Relaxed structures from a DFT study of Ge on Al's site at the Sb core of the 90° Shockley partial in AlSb (F-43m)

They can include metastable forms and reference structures, such as a clean host or a free molecule. Learned potentials proposed many of the starting structures, and made any amorphous part.

The defect in the dipole's cell (Al287GeSb288, charge -1), relaxed in r2SCAN:
576
Lattice="21.3824 -21.4636 0.0156 23.9224 21.4636 -0.0279 0 0 17.4789" pbc="T T T"
Al 24.743 -17.432 0.013
Sb 24.631 -14.756 0.009
Al 19.579 -13.87 0.008
Sb 11.952 -11.208 0.012
Sb 19.552 -11.188 0.008
Sb 27.089 -11.152 0.004
Al 22.082 -10.29 0.007
Sb 22.123 -7.611 0.011
Sb 29.621 -7.614 0.004
Al 32.134 -6.759 0.019
Al 9.375 -6.673 0.013
Al 17.092 -6.705 0.001
Al 24.648 -6.705 0.008
Sb 32.197 -4.095 0.032
Sb 9.283 -3.992 0.016
Sb 17.227 -4.026 -0.002
Sb 24.774 -4.028 0.013
Al 4.181 -3.119 0.008
Al 19.794 -3.137 0.005
Al 27.297 -3.113 0.008
Sb 20.162 -0.475 0.002
Sb 27.598 -0.442 0.014
Al 1.244 0.457 0.019
Al 22.688 0.452 -0.006
Sb 38.575 3.019 -0.006
Sb 23.017 3.119 0.005
Sb 30.604 3.126 0.02
Sb 15.631 3.258 -0.005
Al 25.551 4.035 0.01
Al 18.125 4.073 0.005
Sb 18.201 6.727 0.005
Sb 25.681 6.712 0.003
Sb 33.289 6.654 0.031
Al 35.846 7.535 -0.013
Al 20.701 7.609 -0.001
Al 28.214 7.608 0.01
Sb 20.727 10.276 -0.003
Sb 28.26 10.289 -0.001
Al 15.722 11.115 0.02
Al 23.23 11.182 -0.01
Al 30.794 11.18 0.009
Sb 23.193 13.858 -0.019
Sb 30.772 13.865 -0.009
Al 25.702 14.758 -0.018
Al 34.708 -3.27 0.117
Sb 3.792 -0.452 0.091
Al 8.665 0.432 0.061
Al 33.213 3.952 0.064
Sb 15.698 13.77 0.055
Sb 35.076 -0.634 0.344
Al 15.097 0.668 0.323
Al 12.732 0.66 1.407
Sb 37.818 -0.583 1.948
Sb 13.327 -3.899 2.019
Al 13.264 -6.607 2.115
Al 38.281 -3.216 2.145
Sb 31.281 -0.493 2.146
Sb 11.935 3.169 2.059
Al 7.066 4.083 2.14
Al 9.476 7.643 2.121
Sb 18.48 -18.32 2.19
Al 20.996 -17.421 2.194
Sb 20.866 -14.749 2.191
Sb 28.366 -14.719 2.17
Al 15.739 -13.911 2.191
Al 23.381 -13.856 2.191
Sb 15.743 -11.204 2.184
Sb 23.341 -11.182 2.189
Sb 30.834 -11.168 2.167
Al 18.284 -10.293 2.196
Al 25.851 -10.275 2.192
Al 33.355 -10.344 2.181
Al 10.694 -10.247 2.201
Sb 33.352 -7.697 2.185
Sb 18.33 -7.602 2.203
Sb 25.881 -7.604 2.192
Sb 10.711 -7.53 2.194
Al 20.874 -6.712 2.199
Al 28.395 -6.718 2.186
Sb 5.5 -3.992 2.201
Sb 21.008 -4.032 2.209
Sb 28.491 -4.044 2.188
Al 31.001 -3.167 2.198
Al 15.973 -3.076 2.164
Al 23.551 -3.12 2.199
Al 8.027 -3.041 2.24
Sb 23.85 -0.449 2.212
Al 19.045 0.432 2.226
Al 5.113 0.464 2.25
Al 26.384 0.479 2.191
Al 42.824 0.49 2.18
Sb 4.606 3.119 2.181
Sb 19.292 3.106 2.192
Sb 26.798 3.139 2.201
Al 37.145 3.835 2.187
Al 21.799 4.019 2.196
Al 29.37 4.027 2.217
Al 14.38 4.148 2.151
Sb 37.124 6.571 2.159
Sb 21.924 6.694 2.186
Sb 29.482 6.711 2.2
Sb 14.447 6.79 2.184
Al 16.963 7.598 2.19
Al 24.435 7.611 2.189
Al 32.042 7.572 2.226
Sb 16.977 10.252 2.198
Sb 24.482 10.29 2.18
Sb 32.084 10.278 2.195
Al 19.471 11.154 2.18
Al 27.002 11.196 2.183
Sb 19.436 13.822 2.171
Sb 26.982 13.878 2.173
Al 21.926 14.733 2.167
Al 29.507 14.789 2.178
Sb 21.817 17.407 2.156
Al 24.302 18.324 2.154
Sb 23.953 20.998 2.16
Al 35.842 -6.814 2.265
Sb 35.817 -4.155 2.344
Sb 16.549 -0.455 2.26
Sb 34.5 2.995 2.262
Sb 7.713 -0.367 2.412
Al 33.804 0.372 2.469
Sb 12.772 -0.408 3.939
Al 39.027 0.469 4.163
Sb 14.507 -7.53 4.338
Al 12.17 -3.007 4.264
Sb 41.579 -0.465 4.303
Al 30.106 0.454 4.308
Sb 15.546 3.108 4.316
Sb 38.571 3.11 4.345
Al 41.102 4.036 4.341
Al 10.734 4.123 4.268
Sb 10.719 6.78 4.294
Sb 25.574 17.423 4.343
Al 20.566 18.326 4.334
Sb 22.251 -18.334 4.38
Al 24.753 -17.431 4.383
Sb 17.067 -14.752 4.373
Sb 24.627 -14.76 4.376
Al 19.597 -13.859 4.376
Al 27.127 -13.862 4.371
Sb 11.959 -11.203 4.377
Sb 19.566 -11.181 4.375
Sb 27.078 -11.196 4.372
Al 22.093 -10.287 4.376
Al 29.583 -10.32 4.359
Al 14.484 -10.242 4.36
Sb 29.579 -7.668 4.37
Sb 22.134 -7.611 4.377
Al 32.1 -6.882 4.369
Al 17.072 -6.667 4.387
Al 24.655 -6.702 4.376
Al 9.457 -6.548 4.384
Sb 32.096 -4.249 4.357
Sb 39.494 -4.088 4.351
Sb 17.17 -3.978 4.4
Sb 24.783 -4.027 4.378
Sb 9.488 -3.814 4.391
Al 4.155 -3.128 4.374
Al 19.762 -3.116 4.394
Al 27.306 -3.123 4.374
Sb 3.788 -0.458 4.372
Sb 27.59 -0.451 4.368
Al 15.273 0.42 4.418
Al 1.264 0.464 4.354
Al 22.682 0.454 4.434
Sb 23.026 3.121 4.385
Sb 30.651 3.096 4.398
Sb 8.239 3.26 4.359
Al 18.05 3.995 4.367
Al 25.559 4.042 4.385
Sb 33.316 6.623 4.418
Sb 18.168 6.668 4.37
Sb 25.692 6.723 4.375
Al 35.867 7.541 4.356
Al 13.214 7.647 4.365
Al 20.672 7.575 4.367
Al 28.227 7.629 4.379
Sb 20.713 10.247 4.359
Sb 13.209 10.295 4.371
Sb 28.286 10.317 4.367
Al 15.729 11.115 4.381
Al 23.215 11.167 4.363
Al 30.825 11.231 4.369
Sb 15.717 13.765 4.404
Sb 23.184 13.843 4.353
Sb 30.84 13.936 4.358
Al 18.189 14.704 4.356
Al 25.69 14.749 4.353
Al 34.529 -3.307 4.535
Sb 20.133 -0.454 4.476
Al 33.287 3.908 4.464
Al 8.826 0.67 4.696
Sb 34.035 -0.683 5.018
Al 11.185 0.654 5.784
Sb 31.418 -0.651 6.342
Sb 37.967 -0.502 6.374
Sb 11.907 3.17 6.436
Sb 15.77 -11.157 6.544
Sb 30.832 -11.176 6.544
Al 13.261 -6.605 6.545
Sb 13.316 -3.896 6.539
Al 30.986 -3.281 6.539
Al 38.238 -3.187 6.517
Al 42.826 0.47 6.489
Al 14.4 4.04 6.513
Sb 14.431 6.709 6.534
Sb 37.19 6.692 6.545
Al 9.48 7.628 6.497
Sb 24.476 10.281 6.548
Al 19.468 11.133 6.54
Al 26.995 11.185 6.548
Sb 19.447 13.798 6.524
Sb 26.969 13.863 6.539
Al 21.929 14.74 6.534
Al 29.492 14.766 6.535
Sb 21.824 17.417 6.519
Al 24.309 18.337 6.528
Sb 23.992 21.016 6.519
Sb 18.463 -18.331 6.558
Al 20.982 -17.431 6.566
Sb 20.862 -14.755 6.566
Sb 28.36 -14.714 6.574
Al 23.378 -13.863 6.565
Al 15.793 -13.846 6.558
Sb 23.337 -11.187 6.564
Al 18.31 -10.273 6.559
Al 25.847 -10.285 6.556
Al 33.342 -10.32 6.573
Al 10.697 -10.247 6.563
Sb 33.338 -7.671 6.58
Sb 18.354 -7.593 6.556
Sb 25.873 -7.615 6.563
Sb 10.71 -7.532 6.565
Al 35.852 -6.852 6.603
Al 20.896 -6.706 6.563
Al 28.388 -6.745 6.559
Sb 35.825 -4.204 6.647
Sb 28.467 -4.08 6.563
Sb 5.472 -4.023 6.551
Sb 21.035 -4.031 6.562
Al 7.987 -3.065 6.557
Al 23.58 -3.118 6.57
Al 15.929 -3.043 6.608
Sb 23.949 -0.455 6.589
Al 18.822 0.443 6.643
Al 4.895 0.453 6.605
Al 26.481 0.477 6.585
Sb 4.596 3.129 6.56
Sb 19.259 3.101 6.561
Sb 26.815 3.143 6.568
Al 21.779 4.01 6.56
Al 29.381 4.028 6.562
Al 37.275 4.005 6.564
Al 7.066 4.089 6.572
Sb 21.912 6.689 6.555
Sb 29.489 6.713 6.561
Al 16.94 7.57 6.551
Al 24.427 7.603 6.555
Al 32.042 7.591 6.575
Sb 16.969 10.229 6.558
Sb 32.083 10.292 6.554
Sb 7.382 -0.444 6.653
Sb 34.738 3.074 6.652
Sb 16.213 -0.371 6.781
Al 35.521 0.485 6.878
Sb 11.15 -0.434 8.297
Al 11.799 -3.033 8.626
Al 39.163 0.429 8.559
Al 10.745 4.106 8.634
Sb 17.066 -14.752 8.748
Al 27.12 -13.812 8.746
Sb 27.093 -11.148 8.745
Al 14.499 -10.266 8.735
Al 29.606 -10.272 8.729
Sb 14.544 -7.572 8.708
Sb 29.632 -7.605 8.745
Al 17.1 -6.695 8.744
Sb 39.498 -4.14 8.671
Sb 17.234 -4.018 8.741
Sb 41.673 -0.473 8.682
Sb 27.819 -0.448 8.701
Al 30.436 0.449 8.699
Sb 8.302 3.122 8.725
Sb 23.02 3.122 8.745
Sb 30.702 3.118 8.719
Sb 38.578 3.072 8.738
Sb 15.627 3.258 8.735
Al 25.555 4.036 8.745
Al 41.098 4.029 8.728
Al 18.119 4.077 8.745
Sb 18.197 6.731 8.741
Sb 25.682 6.713 8.742
Sb 10.709 6.76 8.681
Al 13.214 7.609 8.718
Al 20.697 7.613 8.738
Al 28.217 7.607 8.742
Al 35.871 7.572 8.733
Sb 13.208 10.262 8.73
Sb 20.725 10.279 8.732
Sb 28.262 10.288 8.735
Al 15.725 11.096 8.743
Al 23.227 11.186 8.731
Al 30.795 11.185 8.738
Sb 23.192 13.86 8.723
Sb 30.771 13.869 8.727
Al 18.194 14.664 8.701
Al 25.7 14.763 8.725
Sb 25.59 17.438 8.717
Al 20.561 18.309 8.701
Sb 22.24 -18.337 8.757
Al 24.74 -17.432 8.758
Sb 24.632 -14.754 8.752
Al 19.595 -13.854 8.753
Sb 11.96 -11.18 8.755
Sb 19.565 -11.172 8.751
Al 22.094 -10.279 8.75
Sb 22.138 -7.599 8.754
Al 9.376 -6.674 8.754
Al 24.665 -6.695 8.753
Al 32.146 -6.739 8.764
Sb 32.212 -4.063 8.765
Sb 9.282 -3.993 8.758
Sb 24.808 -4.015 8.757
Al 4.181 -3.117 8.751
Al 19.803 -3.13 8.752
Al 27.343 -3.106 8.756
Sb 3.793 -0.45 8.839
Sb 20.177 -0.469 8.751
Al 8.66 0.432 8.804
Al 1.245 0.457 8.778
Al 22.71 0.453 8.751
Al 33.31 3.949 8.792
Sb 33.324 6.656 8.751
Sb 15.711 13.745 8.762
Al 34.747 -3.292 8.887
Al 15.09 0.67 9.064
Sb 35.315 -0.678 9.298
Al 12.727 0.66 10.147
Sb 37.925 -0.691 10.629
Sb 13.327 -3.897 10.76
Sb 11.933 3.169 10.799
Sb 18.465 -18.333 10.938
Al 20.981 -17.426 10.942
Sb 20.864 -14.751 10.937
Sb 28.363 -14.718 10.913
Al 15.747 -13.895 10.933
Al 23.38 -13.854 10.935
Sb 15.75 -11.191 10.928
Sb 23.348 -11.178 10.932
Sb 30.826 -11.168 10.912
Al 18.291 -10.284 10.937
Al 25.858 -10.266 10.934
Al 33.34 -10.336 10.929
Al 10.697 -10.244 10.948
Sb 33.333 -7.686 10.944
Sb 18.34 -7.594 10.945
Sb 25.901 -7.592 10.935
Sb 10.712 -7.528 10.937
Al 20.886 -6.704 10.94
Al 28.417 -6.696 10.932
Al 13.265 -6.604 10.858
Sb 5.497 -3.993 10.944
Sb 21.03 -4.023 10.949
Sb 28.541 -4.019 10.94
Al 38.279 -3.333 10.876
Al 15.972 -3.073 10.904
Al 23.58 -3.111 10.94
Sb 23.949 -0.446 10.931
Al 26.528 0.459 10.896
Al 42.78 0.463 10.907
Sb 4.606 3.119 10.923
Sb 19.29 3.113 10.93
Sb 26.826 3.131 10.916
Al 37.164 3.88 10.92
Al 21.798 4.025 10.932
Al 29.397 4.008 10.916
Al 7.065 4.083 10.882
Al 14.378 4.147 10.891
Sb 37.133 6.603 10.911
Sb 21.921 6.7 10.924
Sb 29.495 6.699 10.917
Sb 14.446 6.789 10.924
Al 9.472 7.643 10.863
Al 16.962 7.598 10.928
Al 24.434 7.613 10.926
Al 32.047 7.586 10.935
Sb 16.975 10.25 10.933
Sb 24.48 10.292 10.919
Sb 32.085 10.288 10.921
Al 19.47 11.151 10.916
Al 27.001 11.196 10.919
Sb 19.435 13.815 10.904
Sb 26.98 13.878 10.913
Al 21.921 14.737 10.907
Al 29.506 14.788 10.918
Sb 21.807 17.41 10.893
Al 24.291 18.33 10.897
Sb 23.926 21 10.913
Al 35.853 -6.909 10.983
Al 31.063 -3.134 10.963
Al 8.025 -3.042 10.982
Sb 16.546 -0.453 10.997
Sb 31.472 -0.469 10.974
Al 19.04 0.438 10.963
Al 5.107 0.463 10.999
Sb 34.523 3.065 11.026
Sb 35.839 -4.283 11.064
Sb 7.709 -0.368 11.155
Al 33.997 0.436 11.294
Sb 12.771 -0.409 12.677
Al 12.169 -3.006 13.004
Sb 41.471 -0.479 13.027
Al 38.844 0.358 13.02
Al 10.734 4.121 13.008
Sb 10.717 6.777 13.034
Sb 22.253 -18.335 13.12
Al 24.754 -17.427 13.123
Sb 17.043 -14.785 13.114
Sb 24.631 -14.754 13.118
Al 19.576 -13.876 13.119
Al 27.131 -13.848 13.113
Sb 11.96 -11.21 13.127
Sb 19.56 -11.194 13.116
Sb 27.091 -11.177 13.115
Al 22.089 -10.291 13.117
Al 29.595 -10.286 13.103
Al 14.482 -10.246 13.105
Sb 22.141 -7.612 13.117
Sb 29.612 -7.623 13.118
Sb 14.508 -7.533 13.08
Al 32.124 -6.779 13.13
Al 17.072 -6.668 13.126
Al 24.664 -6.695 13.118
Al 9.456 -6.548 13.126
Sb 32.177 -4.121 13.147
Sb 39.493 -4.128 13.101
Sb 17.173 -3.978 13.137
Sb 24.811 -4.02 13.119
Sb 9.487 -3.815 13.131
Al 4.149 -3.13 13.116
Al 19.765 -3.114 13.125
Al 27.34 -3.106 13.125
Sb 3.772 -0.46 13.118
Sb 27.685 -0.439 13.119
Al 1.241 0.459 13.101
Al 22.706 0.451 13.133
Al 30.228 0.472 13.134
Sb 38.515 3.034 13.087
Sb 15.547 3.108 13.055
Sb 23.034 3.121 13.111
Sb 30.628 3.132 13.131
Sb 8.239 3.257 13.098
Al 18.05 4.001 13.107
Al 25.571 4.033 13.104
Al 41.051 3.995 13.083
Sb 18.166 6.675 13.113
Sb 25.697 6.716 13.103
Sb 33.295 6.681 13.142
Al 35.863 7.532 13.11
Al 13.212 7.643 13.104
Al 20.671 7.579 13.108
Al 28.233 7.619 13.101
Sb 13.207 10.29 13.109
Sb 20.709 10.252 13.101
Sb 28.288 10.309 13.098
Al 15.731 11.095 13.127
Al 23.212 11.169 13.103
Al 30.825 11.227 13.104
Sb 23.177 13.845 13.094
Sb 30.839 13.932 13.095
Al 18.187 14.676 13.097
Al 25.685 14.748 13.094
Sb 25.565 17.423 13.084
Al 20.547 18.325 13.069
Al 34.668 -3.274 13.237
Sb 20.149 -0.453 13.196
Al 15.271 0.421 13.155
Al 33.222 3.991 13.19
Sb 15.717 13.735 13.153
Sb 35.128 -0.68 13.423
Al 8.828 0.668 13.436
Al 11.187 0.654 14.523
Sb 37.7 -0.572 15.241
Al 42.755 0.454 15.197
Sb 11.909 3.169 15.175
Al 9.479 7.627 15.234
Sb 18.456 -18.343 15.284
Al 20.978 -17.436 15.3
Sb 20.856 -14.76 15.303
Sb 28.361 -14.714 15.312
Al 15.732 -13.917 15.295
Al 23.375 -13.861 15.303
Sb 15.742 -11.21 15.283
Sb 23.341 -11.183 15.303
Sb 30.83 -11.178 15.282
Al 18.284 -10.303 15.297
Al 25.852 -10.27 15.296
Al 33.337 -10.323 15.306
Al 10.694 -10.25 15.306
Sb 33.334 -7.676 15.316
Sb 18.34 -7.616 15.293
Sb 25.89 -7.596 15.304
Sb 10.71 -7.534 15.306
Al 20.883 -6.719 15.298
Al 28.406 -6.699 15.303
Al 13.259 -6.607 15.284
Sb 5.472 -4.028 15.289
Sb 21.025 -4.042 15.294
Sb 28.523 -4.025 15.317
Sb 13.316 -3.898 15.278
Al 38.247 -3.204 15.265
Al 7.986 -3.066 15.295
Al 23.569 -3.125 15.297
Al 31.042 -3.137 15.327
Al 15.929 -3.043 15.343
Sb 23.923 -0.46 15.304
Sb 31.389 -0.474 15.344
Al 4.897 0.451 15.339
Al 26.445 0.477 15.288
Sb 4.599 3.128 15.296
Sb 19.265 3.101 15.296
Sb 26.799 3.143 15.302
Al 37.133 3.809 15.29
Al 14.403 4.038 15.252
Al 21.787 4.007 15.292
Al 29.356 4.044 15.308
Al 7.068 4.089 15.31
Sb 37.127 6.554 15.295
Sb 14.433 6.706 15.271
Sb 21.916 6.687 15.291
Sb 29.477 6.724 15.3
Al 16.941 7.572 15.298
Al 24.433 7.597 15.289
Al 32.029 7.602 15.322
Sb 16.966 10.233 15.314
Sb 24.477 10.276 15.284
Sb 32.077 10.299 15.298
Al 19.466 11.133 15.288
Al 26.998 11.177 15.284
Sb 19.438 13.799 15.279
Sb 26.969 13.857 15.275
Al 21.919 14.741 15.277
Al 29.492 14.76 15.275
Sb 21.808 17.42 15.259
Al 24.296 18.335 15.269
Sb 23.942 21.011 15.264
Al 35.849 -6.873 15.352
Sb 35.836 -4.244 15.398
Sb 7.384 -0.446 15.392
Al 18.829 0.443 15.366
Sb 34.49 3.013 15.37
Sb 16.217 -0.371 15.513
Al 33.961 0.354 15.532
Sb 11.155 -0.434 17.035
Ge 39.114 0.351 17.335
Sb 14.538 -7.587 17.444
Sb 39.477 -4.126 17.44
Al 11.8 -3.033 17.364
Al 10.747 4.106 17.372
Sb 10.711 6.76 17.417
Sb 25.592 17.434 17.45
Sb 22.244 -18.338 17.488
Sb 17.045 -14.779 17.482
Al 27.12 -13.815 17.483
Al 14.487 -10.285 17.469
Al 29.601 -10.279 17.466
Sb 41.676 -0.471 17.455
Al 30.124 0.476 17.457
Sb 8.304 3.122 17.462
Al 41.099 4.003 17.453
Al 13.218 7.607 17.454
Sb 13.213 10.258 17.46
Al 18.183 14.676 17.457
Al 20.547 18.29 17.453
